DFT results

HSE06 on r²SCAN geometries run on amorphous InGaZnO4, O vacancy (charge +1; the missing O was bonded to 2 In and 1 Zn; nearest metals In at 1.9 Å, In at 2.2 Å, Zn at 2.5 Å, Ga at 3.4 Å and Ga at 3.6 Å) (remark: not checked against measurements; a learned potential made the glass; this form is never the stable one in HSE06) finished: standard deviation of the whole ESR pattern from In, Ga and H hyperfine splittings = 397.2 mT, standard deviation of the whole ESR pattern from In, Ga and H hyperfine splittings (without the nucleus that adds most) = 104.8 mT, participation ratio of the spin (as a share of a cell of about 170 atoms) = 0.034